Simulation summary

With DFT-r2SCAN, we obtain for oxygen vacancy (V_O) in amorphous indium gallium zinc oxide with In:Ga:Zn = 10:1:1 (remark: a learned potential made the glass; not checked against measurements) a SD across samples of the long-range migration barrier (from the deepest site), charge +2 of 0.06 eV. With DFT-r2SCAN, we obtain for an O vacancy in amorphous In-Ga-Zn oxide (In:Ga:Zn = 5:1:3) (remark: a learned potential made the glass; not checked against measurements) a SD across samples of the long-range migration barrier (from the deepest site), charge +2 of 0.22 eV. Calculations on V_O in a-InGaZnO4 with DD-PBE0 (remark: a learned potential made the glass; not checked against measurements) yield a SD across samples of the long-range migration barrier (from the deepest site), charge +2 of 0.15 eV.